Within HSE06 band edges on the r²SCAN+rVV10 line-up, a shorted capacitor of wurtzite Al0.67Sc0.33N (0001) between Mo(110) electrodes (8 cation planes thick, ordered alloy with zigzag chains of the rarer cation, bcc Mo strained to fit the film, abrupt single-domain model, with 1/3 H added for each outermost cation at its top interface, polarized away from the top interface) (remark: this method missed its lab check) is found to have an electron barrier height for polarization directed away from the interface of 1.43 eV, a Schottky barrier for electrons Φ<sub>Bn</sub> (P toward the contact) of 1.75 eV, a hole barrier Φ<sub>h</sub> at the interface with negative bound polarization charge of 2.79 eV and a Schottky barrier for holes Φ<sub>Bp</sub> (P toward the contact) of 2.47 eV.